DFT results

Crystal & Space group & Theory & Length of lattice vector a [angstrom] & Cell parameter along the b axis [angstrom] & Unit-cell parameter c [angstrom] & Mass density [g/cc] & Mean nearest-neighbor separation [angstrom] & Conventional unit cell angle β [°] \\
\hline
HfSnS$_{2}$Se$_{2}$ & Pm & PBE+D3(BJ) & 5.985 & 3.667 & 6.542 & 6.006 & 2.579 & 90.90 \\